ordered Ba0.5Sr0.5O (R-3m) by AM05 => calculated E_gap 0.00 eV
cinnabar-type HgO, -1.5% isotropic strain within the (0001) plane by HSE06@PBE => calculated Eg^dir 2.294 eV
MgZnSe2 (P-4m2), +0.5% biaxial strain in the (100) plane by HSE06@PBE => calculated E_gap 2.60 eV
CrTeO6 (P4mm), at 20 gigapascals by WC (remark: doubtful: the gap is so narrow that the bands may be crossed or inverted) => calculated Eg^dir 0.107 eV
NbWCr2N2 (niobium tungsten chromium nitride) (P4/nmm), P4/nmm ordered phase, 0% dissimilar pairs by DFT-PBE => mass per unit volume 10.29 g/cm^3, mean nearest-neighbour distance 2.068 angstrom, unit cell dimension a 2.997 angstrom, lattice parameter c 14.68 angstrom
ordered In0.25Ga0.75Te (P3m1) by PBE+D3(BJ) => mass per unit volume 5.549 g/cm^3, mean nearest-neighbour distance 2.629 angstrom, unit cell dimension a 4.129 angstrom, lattice parameter c 16.91 angstrom, average nearest-neighbor distance at the 3-coordinate Te site 2.727 angstrom
ordered GaP0.875As0.125 (R3), +2% biaxial strain parallel to (0001), zero out-of-plane strain by DFT-PBEsol => strain energy 8.077 meV atom⁻¹, average of the two in-plane principal stresses (tension taken as positive) 3.523 GPa
InGa4AlP6 (R3), +2% biaxial strain in the (0001) plane by r2SCAN+D3(BJ) (remark: without LO-TO splitting) => ω_max(Γ) 426 cm^-1
LaLuAl2O6 (lanthanum lutetium aluminum oxide) (P-3m1) by PBE+D3(BJ) => electron band mass 0.39 mₑ
Sn6S (tin sulfide) (P-31c), -1% isotropic strain within the (0001) plane by GFN1-xTB (tight binding) => strain energy 3.107 meV atom⁻¹, average of the two in-plane principal stresses (tension taken as positive) -2.738 GPa
ordered GeS0.25Se0.5Te0.25 (Pm), Pm ordered phase, 67% dissimilar pairs by DFT-r2SCAN (remark: doubtful: it includes the strain energy of another functional's geometry) => energy per atom referenced to the Pm-ordered phase with 44% unlike pairs -0.612 meV atom⁻¹
SnSe (tin selenide), 2D sheet by DFT (LDA) => average in-plane Young's modulus of the sheet 40.95 N/m
wurtzite AlAs, -1.2% axial strain in the [11-20] direction by GFN1-xTB (tight binding) => strain energy 0.769 meV atom⁻¹, σ_uniaxial (tensile > 0) -0.977 GPa
ZrSiN2 (Pmmn) by PET-OMat-S (machine-learned potential) => ΔHf -0.81 eV atom⁻¹
IrNiCu4Ga4 intermetallic (P4mm) by DFT-PBEsol => unit cell dimension a 3.038 angstrom, lattice parameter c 13.90 angstrom, mass per unit volume 10.15 g/cm^3, mean nearest-neighbour distance 2.535 angstrom, shortest Ga–X distance (X in the first shell) 2.496 angstrom, distance from gallium to the furthest atom in its first coordination sphere 3.047 angstrom
Ga2AsCl (Pmn21), +2% isotropic strain within the (001) plane by DFT-r2SCAN (remark: without LO-TO splitting) => ω_max(Γ) 300 cm^-1